amorphous form of InGaZnO₄, Ga atom (bonded to 5 O; 3.28 Å from the defect) at an O vacancy holding two H (charge 0; as two H on metals; the missing O was bonded to 2 In and 1 Ga; nearest metals In at 2.0 Å, Ga at 2.0 Å, In at 2.9 Å, Ga at 3.6 Å and Ga at 3.9 Å)
functional: LAK on r2SCAN geometries
remark: such values missed their lab check; a learned potential made the glass; includes a lasting rearrangement of the glass
⁷¹Ga quadrupolar coupling constant C_Q: 13.1 MHz